* Li2TaNbO6 (No. 225): PBEsol ρ 5.257 g/cm³, nearest-neighbor distance averaged over all atoms 2.125 Å, a-axis length 7.856 Å, ⟨d⟩ from the Li site to its 12 NNs 2.777 Å
* Hf2ZrO6 (P-3m1), at 2.5 GPa: PBEsol atomic volume 10.6 Å³ per atom